DFT results

crystal; case; theory; remark; initial-state chemical shift of the O 1s binding energy from its mean in the defect-free film [eV]; initial-state O 1s core-level shift (CLS) from the same atom's binding energy in the pristine structure [eV]
amorphous In-Zn mixed oxide with a molar In-to-Zn ratio of 1:3; "O atom (bonded to 2 In and 2 Zn; 3.88 Å from the defect) at an O vacancy (charge +2; the missing O was bonded to 1 In and 3 Zn; nearest metals Zn at 2.1 Å, Zn at 2.1 Å, In at 2.5 Å, Zn at 2.8 Å and In at 3.3 Å)"; DFT (r2SCAN); "not checked against measurements; a learned potential made the glass; without the cell's charged background, about 0.2 eV higher per unit of positive charge; with the core hole its sign may differ"; 0.00; -0.10